Computed values

| crystal | symmetry | theory | remark | result |
|---|---|---|---|---|
| V3Mn2Rh | P4/mmm | r²SCAN | may be wrong, to judge by measurements | magnetic ordering (Curie) temperature 2280 K; magnetic transition temperature (MFA) 3230 K; Curie–Weiss θ -4780 K; magnon bandwidth W 883 meV |
| NaEuS2O8 | P2_1/m | r²SCAN | - | electron effective mass m_n* (density of states) 13 m_0; N_C (300 K) 1.2e+21 per cm³; CB1–CB2 separation within the CBM spin channel 0.00 eV; separation between the spin-up and spin-down conduction band minima 3.98 eV; hole mass 7.4 m_0; DOS effective mass m*_DOS (holes) 8.4 m_0 |
| Cu5Pd6Ta | Cmmm | r²SCAN | - | plasma frequency 4.24 eV; root-mean-square Fermi velocity 5.69 ×10⁵ m/s; ρλ 17.0 ×10⁻¹⁶ Ω m²; lowest plasma frequency ω_p 3.25 eV; highest plasma frequency ω_p in any direction 4.76 eV; ρλ along the most favorable axis 14.2 ×10⁻¹⁶ Ω m² |
| needle-like SrHfSe3 | Pnma | r2SCAN+rVV10 | - | magnitude of e²qQ/h at the Hf site 385 MHz; Hf NQR frequency ν_NQR (highest line) 82.1 MHz |